Simulation summary

LC-ωPBE predicts that monoclinic Li₂HgSnS₂Te₂ in C2 has a theoretical band gap of 6.37 eV.